Computed values

We ran r2SCAN on ordered Sn$_{0.6}$Si$_{0.3}$Ge$_{0.1}$ (R3m, no. 160) and found that its V/N is 29 A^3/atom.